FeCoRhIr (Pmmm) by r2SCAN meta-GGA → total magnetic moment per atom 0.0 μB per atom